Compound  System  Functional  Remark  Result
beta-gallium oxide  Ca-Cl pair (Ca(Ga)–Cl(O)), charge +1, spin 1/2, on the O site with 3 Ga at a mean 1.91 Å and the Ga site with 6 O at a mean 2.00 Å, about C1 symmetry, nucleus: Ga with 4 O at 1.83 to 1.87 Å, 4.32 Å from the atom with the most spin  PBEsol on HSE06 geometries  the isotropic part lacks core polarization  isotropic hf interaction constant a of ⁶⁹Ga -8.22 MHz; b(⁶⁹Ga) (axial hf term, A∥ = a + 2b) 1.30 MHz
substitutional Ge on the Ta site 0.6 Å below the N-terminated ε-TaN(10-11) surface  optimized geometry has Ge off its nominal site  rev-vdW-DF2  -  r(Ge–nearest Ta) 2.81 Å
wurtzite ZnO with Y on 12.5% of the cation sites and compensating vacancies on 6.25% of the cation sites  stress-free, one quasi-random Zn39Y6O48 cell, uniform polarization reversal through the layered hexagonal structure  HSE06 on r2SCAN+rVV10 geometries  includes an atom's hop to another site  calculated band gap (at the transition state) 2.82 eV
Si dangling bond (backed by two O and one Si) with added OH near the interface of SiO2 on Si(001) (model 2)  0.9 Å from interface 1 on the amorphous SiO2 side  HISS  one site in one model; the defect moves or rebonds away from this site; the site was built around H, so may be tight; a lower structure may be missing; not checked against measurements  binding energy of OH (positive for bound) referenced to the free OH radical, E_F at the valence-band maximum of Si 3.52 eV; E_bind (gas-phase OH radical reference, >0 = bound), E_F at midgap of Si 4.22 eV; OH binding energy vs. the free radical, positive when bound, E_F at the Si CBM 4.92 eV
HfO2:(Al,Mo) in the polar Pca2₁ phase, on 6.25% and 3.12% of cation sites respectively  zero external stress, single Hf29Al2MoO64 SQS cell, concerted ferroelectric switching by O migration across the cation layers via Pbcm  PBEsol  the same calculation in r2SCAN+rVV10 missed its lab check; real films switch at far lower fields  E_c,int from the path's maximum slope, forward direction 16.4 MV/cm; backward intrinsic coercive field (maximum-slope estimate from the switching path) 15.2 MV/cm
individual Al ad-atom on Al(111) whose topmost layer has one in four atoms replaced by Cu  -  RPBE  the same calculation in r2SCAN+rVV10 missed its lab check on metal adatoms; the added element's arrangement is assumed  energy change on adsorbing an isolated atom on the surface (negative if bound) -2.810 eV
protonolysis reaction MoO2I2(g) + H2O2(g) → MoO2(OOH)I(g) + HI(g)  -  CCSD(T)//ωB97X-D3(BJ)  the same calculation in ωB97M-V missed its lab check on transition metals' reaction enthalpies  reaction enthalpy ΔH_r (298 K) 21.3 kJ/mol
zinc substituting for hafnium near the interface of amorphous HfO2 on amorphous InGaZn4O7  within a-HfO2, 1.7 Å beyond interface 1, first shell of 7 O  HSE06  one site in one model; the glass itself may hold the carrier; includes a wider rearrangement of the stack; this method missed its lab check  ε(-1/-2) − E_VBM, a-InGaZn4O7 0.84 eV; (-1/-2) charge transition level below the CBM of amorphous InGaZn4O7 1.64 eV; ε(-1/-2) − E_VBM, a-HfO2 0.59 eV; (-1/-2) charge transition level below the CBM of amorphous HfO2 4.96 eV